Computed values

compound; case; functional; remark; result
a-InGaZnO₄ (cooling rate 3 K/ps); "Zn atom (neighbours O at 1.94, 1.99, 2.00 and 2.02 Å; nearest metal Zn at 3.04 Å; 2.17 Å from the defect) at an O vacancy (charge +2; the missing O was bonded to 2 Ga and 2 Zn; nearest metals Ga at 2.1 Å, Zn at 2.2 Å, Zn at 2.3 Å, Ga at 2.4 Å and In at 3.4 Å)"; HSE06 on r2SCAN geometries; "such values missed their lab check; a learned potential made the glass"; "quadrupole coupling C_Q of ⁶⁷Zn 22.9 MHz; field-gradient asymmetry η 0.26"
non-crystalline In–Ga–Zn oxide with [In]:[Ga]:[Zn] = 2:1:3; "Zn atom (bonded to 4 O; 2.57 Å from the defect) at interstitial H (charge +1; as a hydroxyl; nearest metals Zn at 2.5 Å, Zn at 2.5 Å, Zn at 2.6 Å, In at 2.7 Å and In at 3.2 Å)"; r2SCAN; "such values missed their lab check; a learned potential made the glass; includes a lasting rearrangement of the glass; the sign means little, as η is near 1"; "quadrupole coupling C_Q of ⁶⁷Zn -22.9 MHz; field-gradient asymmetry η 0.90"
non-crystalline In–Ga–Zn oxide with [In]:[Ga]:[Zn] = 1:1:4; "Zn atom (with a share of the trapped electrons; neighbours O at 2.03, 2.03 and 2.04 Å; nearest metal Zn at 2.67 Å; 1.66 Å from the defect) at an O vacancy with one H 3.4 Å away (charge -1; as H on metal; the missing O was bonded to 1 Ga and 2 Zn; the metals nearest to the vacant site are Zn at 1.6 Å, Zn at 1.7 Å, Zn at 2.1 Å, Zn at 2.2 Å and Zn at 3.3 Å)"; HSE06 on r2SCAN geometries; "such values missed their lab check; a learned potential made the glass; it may ionize in a larger cell; metals trap two of the electrons, and in HSE06 such forms are almost never as stable as charge +1; includes a lasting rearrangement of the glass"; "quadrupole coupling C_Q of ⁶⁷Zn 19.2 MHz; field-gradient asymmetry η 0.14"
a-In-Zn-O (cation ratio In:Zn = 1:5); Zn atom (bonded to 4 O at 1.97 to 2.04 Å), quenched sample no. 3, free of defects; r2SCAN; "such values missed their lab check; a learned potential made the glass"; "quadrupole coupling C_Q of ⁶⁷Zn 20.3 MHz; field-gradient asymmetry η 0.04"
amorphous Ga-Zn oxide (Ga:Zn = 1:5); "Zn atom (bonded to 4 O; 2.55 Å from the defect) at interstitial H (charge +1; as a hydroxyl; nearest metals Zn at 2.5 Å, Ga at 2.5 Å, Zn at 2.5 Å, Zn at 2.6 Å and Zn at 2.7 Å)"; HSE06 on r2SCAN geometries; "such values missed their lab check; a learned potential made the glass"; quadrupole coupling C_Q of ⁶⁷Zn 24.3 MHz
a-In-Zn-O (cation ratio In:Zn = 1:1); Zn atom (bonded to 4 O at 1.84 to 2.06 Å), quenched sample no. 5, free of defects; r2SCAN; "such values missed their lab check; a learned potential made the glass"; "quadrupole coupling C_Q of ⁶⁷Zn -27.6 MHz; field-gradient asymmetry η 0.44"
a-Ga-Zn-O (cation ratio Ga:Zn = 2:1); "Zn atom (bonded to 4 O; 2.79 Å from the defect) at interstitial H (charge -1; as H on metal; nearest metals Zn at 1.6 Å, Zn at 1.7 Å, Zn at 2.8 Å, Ga at 3.0 Å and Zn at 3.1 Å)"; HSE06 on r2SCAN geometries; "such values missed their lab check; a learned potential made the glass; usually not the lowest form at this charge"; quadrupole coupling C_Q of ⁶⁷Zn 19.7 MHz
a-Ga-Zn-O (cation ratio Ga:Zn = 1:1); "Zn atom (bonded to 4 O; 3.89 Å from the defect) at interstitial H (charge -1; as H on metal; nearest metals Zn at 1.6 Å, Zn at 1.8 Å, Ga at 3.1 Å, Ga at 3.2 Å and Zn at 3.3 Å)"; r2SCAN; "such values missed their lab check; a learned potential made the glass; usually not the lowest form at this charge; the sign means little, as η is near 1"; "quadrupole coupling C_Q of ⁶⁷Zn -28.5 MHz; field-gradient asymmetry η 0.92"
non-crystalline In–Ga–Zn oxide with [In]:[Ga]:[Zn] = 3:2:1; "Zn atom (neighbours O at 1.87, 1.91 and 2.03 Å; nearest metal Zn at 3.13 Å; 2.4 Å from the defect) at interstitial H (charge +1; as a hydroxyl; nearest metals Zn at 2.4 Å, In at 2.6 Å, Zn at 2.8 Å, Ga at 3.2 Å and Ga at 3.4 Å)"; HSE06 on r2SCAN geometries; "such values missed their lab check; a learned potential made the glass"; "quadrupole coupling C_Q of ⁶⁷Zn 47.4 MHz; field-gradient asymmetry η 0.71"
a-In-Zn-O (cation ratio In:Zn = 1:3); "Zn atom (bonded to 4 O; 3.61 Å from the defect) at interstitial H (charge -1; as H on metal; nearest metals Zn at 1.6 Å, Zn at 1.9 Å, In at 2.2 Å, Zn at 3.0 Å and Zn at 3.1 Å)"; LAK on r2SCAN geometries; "such values missed their lab check; a learned potential made the glass; usually not the lowest form at this charge"; quadrupole coupling C_Q of ⁶⁷Zn 11.1 MHz
a-In-Zn-O (cation ratio In:Zn = 1:2); "Zn atom (bonded to 3 O and 1 H; to 4 O without the defect; 1.86 Å from the defect) at an O vacancy holding one H (charge +1; as H on metal; the missing O was bonded to 4 Zn; nearest metals Zn at 1.9 Å, Zn at 1.9 Å, Zn at 2.0 Å, Zn at 2.5 Å and Zn at 3.5 Å)"; HSE06 on r2SCAN geometries; "such values missed their lab check; a learned potential made the glass"; quadrupole coupling C_Q of ⁶⁷Zn -21.5 MHz
non-crystalline In–Ga–Zn oxide with [In]:[Ga]:[Zn] = 5:1:6; "Zn atom (bonded to 4 O; 3.58 Å from the defect) at an O vacancy (charge +2; the missing O was bonded to 2 In and 2 Zn; nearest metals Zn at 2.1 Å, In at 2.2 Å, In at 2.6 Å, Zn at 2.8 Å and Zn at 3.1 Å)"; LAK on r2SCAN geometries; "such values missed their lab check; a learned potential made the glass"; quadrupole coupling C_Q of ⁶⁷Zn 16.7 MHz
non-crystalline In–Ga–Zn oxide with [In]:[Ga]:[Zn] = 1:3:6; "Zn atom (bonded to 4 O; 3.93 Å from the defect) at interstitial H (charge -1; as a hydroxyl; nearest metals Zn at 2.6 Å, Zn at 2.7 Å, Zn at 2.9 Å, Ga at 3.0 Å and In at 3.2 Å)"; HSE06 on r2SCAN geometries; "such values missed their lab check; a learned potential made the glass; it may ionize in a larger cell; metals trap two of the electrons, and in HSE06 such forms are almost never as stable as charge +1"; quadrupole coupling C_Q of ⁶⁷Zn 29.9 MHz
a-Ga-Zn-O (cation ratio Ga:Zn = 1:2); "Zn atom (bonded to 4 O; to 3 O without the defect; 2.45 Å from the defect) at interstitial H (charge -1; as a hydroxyl; nearest metals Zn at 2.4 Å, Zn at 2.5 Å, Zn at 2.6 Å, Zn at 2.6 Å and Ga at 3.2 Å)"; LAK on r2SCAN geometries; "such values missed their lab check; a learned potential made the glass; metals trap two of the electrons, and in HSE06 such forms are almost never as stable as charge +1; includes a lasting rearrangement of the glass; the sign means little, as η is near 1"; quadrupole coupling C_Q of ⁶⁷Zn 24.5 MHz
amorphous In-Ga-Zn oxide (In:Ga:Zn = 1:3:2); "Zn atom (bonded to 4 O; 2.59 Å from the defect) at interstitial H (charge -1; as H on metal; nearest metals Zn at 1.8 Å, In at 2.0 Å, Zn at 2.6 Å, Ga at 2.8 Å and Ga at 2.9 Å)"; HSE06 on r2SCAN geometries; "such values missed their lab check; a learned potential made the glass; usually not the lowest form at this charge"; quadrupole coupling C_Q of ⁶⁷Zn -29.6 MHz
amorphous In-Ga-Zn oxide (In:Ga:Zn = 5:1:3); "Zn atom (bonded to 4 O; 3.80 Å from the defect) at interstitial H (charge +1; as a hydroxyl; nearest metals Zn at 2.4 Å, Ga at 2.4 Å, In at 2.4 Å, In at 2.5 Å and Zn at 2.6 Å)"; HSE06 on r2SCAN geometries; "such values missed their lab check; a learned potential made the glass"; quadrupole coupling C_Q of ⁶⁷Zn -38.7 MHz
a-In-Zn-O (cation ratio In:Zn = 2:1); Zn atom (bonded to 5 O at 2.02 to 2.24 Å), quenched sample no. 8, free of defects; HSE06 on r2SCAN geometries; "such values missed their lab check; a learned potential made the glass"; quadrupole coupling C_Q of ⁶⁷Zn -14.9 MHz
non-crystalline In–Ga–Zn oxide with [In]:[Ga]:[Zn] = 1:2:1; "Zn atom (bonded to 4 O; 2.88 Å from the defect) at interstitial H (charge -1; as H on metal; nearest metals Zn at 1.6 Å, Zn at 1.8 Å, Zn at 2.9 Å, In at 3.3 Å and Ga at 3.5 Å)"; LAK on r2SCAN geometries; "such values missed their lab check; a learned potential made the glass; usually not the lowest form at this charge; includes a lasting rearrangement of the glass; the sign means little, as η is near 1"; quadrupole coupling C_Q of ⁶⁷Zn 21.1 MHz